First-principles data

* low quartz (silica), complex formed by a substitutional F impurity at the O site and a substitutional B impurity at the Si site, charge -1, spin 1/2, about C1 symmetry, nucleus: O with 2 Si at 1.61 Å, 3.62 Å from the atom with the most spin: HSE06 (remark: this charge is never the stable one) site-projected net spin of p character (PAW sphere) 0.002 electrons